{"formula": "the gas-phase ligand exchange Ir(acac)(CO)2 + Al(CH3)2Cl → IrCl(CO)2 + Al(acac)(CH3)2", "case": "acac: acetylacetonate", "xc": "r2SCAN-D4//ωB97X-D3(BJ)", "remark": "not checked against measurements", "reaction enthalpy at 298 K [kJ/mol]": -11.1}